First-principles data

α-VO(TeO$_{3}$) (P2$_{1}$/c); r²SCAN+U (remark: without LO-TO splitting); ω$_{max}$(Γ): 820 cm-1
sodium octahydrotriborate (Pmn2$_{1}$); r²SCAN+rVV10 (remark: without LO-TO splitting); ω$_{max}$(Γ): 2545 cm-1